Calculated properties

(0001) face of beta-Si3N4 carrying 6.0 NH2 sites and 6.0 NH sites per nm², band of the symmetric Si-N stretch of NH bonded to two Si (mixed with the rock of CH3 bonded to Si; symmetric Si-C stretch of CH3 bonded to Si; one mode per cell) at the reacting site after the step N-H* + SiMe2(NMe2)2 → N-SiMe2(NMe2)* + HNMe2, simulation cell of 1.5 nm² by rev-vdW-DF2 (remark: such values missed their lab check in r2SCAN+rVV10; the product may have lower forms; less sure, as it couples to atoms that were held) => harmonic frequency 687 cm⁻¹
α-quartz SiO2 (P3221), Zr on Si's site next to interstitial O, charge -1, C1 symmetry, atom: the defect's O, with 1 Si, 1 O and 1 Zr as neighbours by RPBE at r2SCAN's lattice => highest single-atom vibrational wavenumber with all other atoms frozen 532 cm⁻¹
dimolybdenum nitride (No. 141), randomly placed Cl atoms on N sites, 19% of N sites, equivalent to 6.2 per 100 total lattice sites by LDA on PBEsol geometries (remark: the perfect host distorts too; even the perfect host changes shape in PBEsol, so it may not keep this structure; a cell changed shape, which a film might not allow; not fully relaxed) => N(EF) 0.63 states/(eV atom)
dissociative electron attachment to gas-phase ScBr2(NH2) yielding Br⁻ and ScBr(NH2) by r2SCAN-D4//ωB97X-D3(BJ) (remark: not checked against measurements) => thermochemical threshold at 0 K 1.47 eV